DFT results

Cs₃RbSr₄Sb₄ (cesium rubidium strontium antimonide) (I4mm, no. 107) by r2SCAN meta-GGA → bulk modulus 16 GPa
MgTl₂Cl₄ (magnesium thallium chloride) (C2/m, no. 12) by GGA-PBEsol → bulk modulus 18 GPa
Rb3CrH6 (Fm-3m) by GGA-PBEsol → bulk modulus 23 GPa
HfZrV₂C₃N (P2/m, no. 10) by PET-OMAD-S (machine-learned potential) → bulk modulus 256 GPa
Hf₆Fe₅Co intermetallic (Immm, no. 71) by MACE-MPA-0 (machine-learned potential) → bulk modulus 146 GPa
LaNiN (lanthanum nickel nitride) (P4₂/mmc, no. 131) by MACE-MPA-0 (machine-learned potential) → bulk modulus 110 GPa
ScAsO3 (R3m) by GGA-PBEsol → bulk modulus 90 GPa
Na₃VBr₆ (sodium vanadium bromide) (C2, no. 5) by GGA-PBEsol → bulk modulus 11 GPa
NaTaBr6 (C2/m) by PET-OMat-S+D3(BJ) (machine-learned potential) → bulk modulus 12 GPa
Ca2AgGaSe4 (I-42m) by PET-OMat-S (machine-learned potential) → bulk modulus 38 GPa
HfTiZr₄Ga₄ intermetallic (P4/m, no. 83) by PET-OMat-S (machine-learned potential) → bulk modulus 111 GPa
Al₅GaNP₃As₂ (Pm, no. 6) by PET-MAD-S 1.6 (machine-learned potential) → bulk modulus 83 GPa
Ca₂TaNb₃Ru₆ intermetallic (I4mm, no. 107) by r2SCAN meta-GGA → bulk modulus 141 GPa
Rh₃Pt₇ intermetallic (C2/m, no. 12) by GGA-PBEsol → bulk modulus 291 GPa
Co₂Pt₂Ni₅ intermetallic (C2/m, no. 12) by GGA-PBEsol → bulk modulus 241 GPa
Pd₅Ni intermetallic (C2/m, no. 12) by SevenNet-0 (machine-learned potential) → bulk modulus 181 GPa